orthorhombic ytterbium palladium silicide YbPd$_{2}$Si(010) surface [Pnma, no. 62], thickness t = 10.3 Å by HSE -> DOS near E$_{F}$ (about ±0.2 eV) 0.383 states/eV per atom
rhombohedral intermetallic YNi$_{4}$Ga$_{2}$Al(11-20) surface [R-3m, no. 166], thickness t = 8.0 Å by HISS -> DOS near E$_{F}$ (about ±0.2 eV) 0.418 states/eV per atom
VMnRuCo [F-43m] by DFT-LDA -> DOS near E$_{F}$ (about ±0.2 eV) 0.697 states/eV per atom, average Fermi velocity 2.535 10⁵ m/s, spin polarisation in the vicinity of the Fermi level 40.35 %, maximum local spin moment 3.151 Bohr magnetons
monoclinic calcium lanthanum oxide CaLaO$_{4}$(010) surface [Cm, no. 8], thickness t = 4.0 Å by HLE17 -> DOS near E$_{F}$ (about ±0.2 eV) 1.281 states/eV per atom
Pt3B2 [R-3c] by r2SCAN+SOC -> DOS near E$_{F}$ (about ±0.2 eV) 0.132 states/eV per atom
orthorhombic intermetallic Ba$_{3}$Sr(001) surface [Cmcm, no. 63], thickness t = 6.8 Å by GGA-PBEsol -> DOS near E$_{F}$ (about ±0.2 eV) 1.348 states/eV per atom
tetragonal intermetallic CuZn$_{2}$Al(100) surface [I4/mmm, no. 139], thickness t = 5.6 Å by rev-vdW-DF2 (remark: doubtful) -> DOS near E$_{F}$ (about ±0.2 eV) 0.337 states/eV per atom
rhombohedral hafnium carbide Hf$_{3}$C$_{2}$(11-20) surface [R-3m, no. 166], thickness t = 9.8 Å by r2SCAN+SOC -> DOS near E$_{F}$ (about ±0.2 eV) 0.599 states/eV per atom
hexagonal intermetallic Mg$_{5}$Cu [P-62m, no. 189] by GGA-PBEsol -> DOS near E$_{F}$ (about ±0.2 eV) 0.283 states/eV per atom
monoclinic scandium zirconium oxide Sc$_{6}$Zr$_{2}$O(100) surface [C2/m, no. 12], thickness t = 5.8 Å by HSE -> DOS near E$_{F}$ (about ±0.2 eV) 0.710 states/eV per atom
YZn3, (001) film, about 10 Å thick by GGA-PBEsol -> DOS near E$_{F}$ (about ±0.2 eV) 0.685 states/eV per atom
CoIn2 [Fddd], (010) surface, 4.7 Å film by GGA-PBEsol -> DOS near E$_{F}$ (about ±0.2 eV) 0.929 states/eV per atom, spin polarisation in the vicinity of the Fermi level -23.59 %, maximum local spin moment 0.887 Bohr magnetons